When Fe2Rh4SnPb intermetallic (Cmmm, #65) is calculated with PET-OMat-S (machine-learned potential), the transverse speed of sound in a polycrystal is 2.228 km/s and the elastic Debye temperature is 297.7 K. We ran PBEsol on InGaAl2Sb4 (indium gallium aluminum antimonide) (P-4m2, #115) and found that its transverse speed of sound in a polycrystal is 2.333 km/s and its elastic Debye temperature is 248.3 K. When Cd2MgZn3Te6 (cadmium magnesium zinc telluride) (P1, #1) is calculated with PET-OMat-S (machine-learned potential), the transverse speed of sound in a polycrystal is 1.804 km/s and the elastic Debye temperature is 188.1 K. We ran PBEsol on Al4TiO8 (C2/m) and found that its transverse speed of sound in a polycrystal is 5.205 km/s and its elastic Debye temperature is 794.8 K. When LuScTiCo3 intermetallic (C2/m, #12) is calculated with MACE-MPA-0 (machine-learned potential), the transverse speed of sound in a polycrystal is 2.429 km/s and the elastic Debye temperature is 326.3 K. We ran MACE-MPA-0 (machine-learned potential) on Ta3Ir6CuAu2 (Immm) and found that its transverse speed of sound in a polycrystal is 2.407 km/s and its elastic Debye temperature is 322.9 K. When CdAsO2Cl (P21/m, #11) is calculated with PBEsol, the transverse speed of sound in a polycrystal is 2.058 km/s and the elastic Debye temperature is 269.2 K. When CoNi5Al2 intermetallic (I4/mmm, #139) is calculated with PET-OMat-S (machine-learned potential), the transverse speed of sound in a polycrystal is 3.218 km/s and the elastic Debye temperature is 478.1 K. We ran PBEsol on TiNi2Al9 (P-1) and found that its transverse speed of sound in a polycrystal is 3.314 km/s and its elastic Debye temperature is 453.1 K. When SrAs2Se4 (P1, #1) is calculated with PBEsol, the transverse speed of sound in a polycrystal is 1.221 km/s and the elastic Debye temperature is 134.3 K. When Al4P3As (P-4m2, #115) is calculated with PBEsol, the transverse speed of sound in a polycrystal is 4.021 km/s and the elastic Debye temperature is 482.4 K. We ran PBEsol on LiCuZn2 (Immm) and found that its transverse speed of sound in a polycrystal is 2.374 km/s and its elastic Debye temperature is 340.3 K.